DFT results

Calculations on the model's 2 Hf atoms bonded to five O in the amorphous HfO2 in a stack of HfO2/SiO2 on Si(001) with PBEsol on HSE06 geometries (remark: atoms' shifts narrowly missed their lab check; one small model of the interface; the frozen core made Hf's shifts 21% too large in test molecules) yield an average initial-state Hf 4f core-level shift relative to the mean binding energy inside the amorphous HfO2 of 0.10 eV, a minimum initial-state Hf 4f core-level shift relative to the mean line inside the amorphous HfO2 of -0.18 eV and a maximum initial-state Hf 4f core-level shift relative to the mean line inside the amorphous HfO2 of 0.38 eV.